Calculated properties

crystal  symmetry  functional  bulk modulus [GPa]
Mg2ZnC3N6  C2/m  PET-MAD-S 1.6 (machine-learned potential)  104